First-principles data

Crystal	Symmetry	Functional	Electron density-of-states effective mass [m₀]	Effective conduction band density of states (300 K) [cm^-3]	Energy of the next conduction band above the lowest one [eV]	Effective mass (holes) [m₀]	Hole DOS effective mass [m₀]	Effective DOS N_v (T = 300 K) [cm^-3]
GaPaS4	I41/amd	r2SCAN	2.7	1.1e+20	0.19	1.0	1.6	5.2e+19